PET-OMat-S (machine-learned potential) gives the mercury lead telluride Hg3PbTe4 (Pm-3m) (remark: doubtful: the cell and its end members may not have kept one structure) an E_mix (ref. PbTe and HgTe, both Fm-3m) of 34.83 meV per atom.